Simulation summary

Within r2SCAN with HSE06 band edges, V_Mg in Mg₂B₂₄C (space group P-4n2) (2c lattice site at (0, 0.5, 0.25) in reduced coordinates) (remark: further charges may be stable) is found to have a unpaired electrons (charge -1) of 1 and a unpaired electrons (charge -2) of 0.00.